Computed values

1. layered hexagonal (held flat) Al0.67Sc0.33N with Ti on 2.08% of the cation sites and C on 2.08% of the anion sites, stress-free, one quasi-random Al31Sc16TiCN47 cell: LDA (remark: the same calculation in HSE06 missed its lab check) computed energy gap (counting any defect levels) 1.1 eV
2. amorphous Al2SiO5, reaction Si-O + NH3 → Si-NH2 + H-O of one molecule with one Si-O bond, at one 1.57 Å bond picked for a low transition state, with the attacked Si bonded to 4 O, and the leaving O to 1 Si and 1 Al at an angle of 147° to the bond: transition-state theory on r2SCAN+rVV10 (remark: not checked against measurements; a learned potential made the glass; other bonds change too; the search is unsure in glasses with a metal; the attacked bond doesn't fully break; no tunnelling or back reaction) log10 per-bond rate (s⁻¹, equilibrated with 1 bar of gas, 400 °C) -0.6, log10 per-bond rate (s⁻¹, equilibrated with 1 bar of gas, 900 °C) 1.8